First-principles data

r2SCAN run on BaIr2S4 (P2_1/m) finished: volume = 22.5 Å³ per atom
r2SCAN run on Co2AlGe (Pmma) finished: bulk modulus = 187 GPa
r2SCAN run on YGa3 (Pm-3m) finished: density = 6.46 g/cm³, energy above competing phases = 52 meV/atom, states at Fermi level = 0.43 per eV per atom
r2SCAN run on CaCuGa (Pnma) finished: density = 4.97 g/cm³, energy above competing phases = 0 meV/atom, cohesive energy = 3.32 eV/atom, states at Fermi level = 0.41 per eV per atom